At the DFT-r2SCAN level, the H_i–Hf_Al pair in θ-alumina (lowest-energy configuration for each charge state) (remark: the supercell may bias an open shell's anisotropy; not checked against measurements) shows a lowest principal value of the force dipole tensor at defect charge q = -1, Fermi level at the top of the valence band (positive when it dilates the crystal) of 17.3 eV, a middle of the three eigenvalues of the elastic dipole P, charge state q = -1, Fermi level pinned at the VBM, P > 0 for expansion of 20.5 eV and a maximum principal elastic dipole, charge -1, EF − E_VBM = 0 (positive for expansion) of 22.6 eV.
According to HSEsol, the F_i–Mg_Si pair in 4H-silicon carbide (lowest-energy configuration for each charge state) (remark: not checked against measurements) has an algebraically smallest eigenvalue of Pij, the elastic dipole tensor, in the 0 charge state (positive if the crystal expands) of 16.7 eV, a P2 (q = 0), elastic dipole tensor eigenvalue with P1 ≤ P2 ≤ P3 (positive for expansion) of 20.8 eV and a largest principal value of the elastic dipole tensor in charge state 0 (positive for lattice expansion) of 28.6 eV.